Calculated properties

When a neutral copper-on-aluminum antisite (site 1 of 3) in TiCu$_6$Al$_6$ (C2/m, #12) (supercell size: 26 atoms, reference: pure elements) is calculated with MACE-MPA-0 (machine-learned potential), the formation energy E$_f$ is 0.50 eV.
When lead dioxide (PbO$_2$) (Pnma, #62) is calculated with HSE12s, the average DOS within approximately ±0.4 eV of the Fermi level is 0.025 states/eV per atom.